Calculated properties

Cr6N (space group P-31m) by PBEsol+DMFT -> largest screened d-shell local moment in the paramagnetic phase 0.373 μ_B, largest instantaneous d-electron local moment 2.067 μ_B, quasiparticle mass renormalization 1.452
MnAu4Cd3 (space group I4/mmm), at the lattice parameters of MnAu4Zn3 by PBEsol+DMFT -> largest screened d-shell local moment in the paramagnetic phase 3.503 μ_B, largest instantaneous d-electron local moment 3.627 μ_B
Na2NiPbO4 (space group P2/m) by PBEsol+DMFT -> largest screened d-shell local moment in the paramagnetic phase 1.889 μ_B, largest instantaneous d-electron local moment 1.921 μ_B
LaY2Co2B2N3 (space group I4/mmm) by PBEsol+DMFT -> largest screened d-shell local moment in the paramagnetic phase 0.067 μ_B, largest instantaneous d-electron local moment 1.311 μ_B, quasiparticle mass renormalization 1.116
Co2AlSn (space group Cmcm) by PBEsol+DMFT -> largest screened d-shell local moment in the paramagnetic phase 0.346 μ_B, largest instantaneous d-electron local moment 1.342 μ_B, quasiparticle mass renormalization 1.697
TaNbMn2Ni4 (space group P4/mmm), uniaxially strained by +1% along [001], zero transverse strain by PBEsol+DMFT -> largest screened d-shell local moment in the paramagnetic phase 2.171 μ_B, largest instantaneous d-electron local moment 2.779 μ_B
CoPt6Fe5 (space group Cmmm), at 7.5 GPa by PBEsol+DMFT -> largest screened d-shell local moment in the paramagnetic phase 2.518 μ_B, largest instantaneous d-electron local moment 2.772 μ_B
NiAu5Ag2 (space group I4/mmm) by PBEsol+DMFT -> largest screened d-shell local moment in the paramagnetic phase 0.422 μ_B, largest instantaneous d-electron local moment 1.000 μ_B, quasiparticle mass renormalization 1.781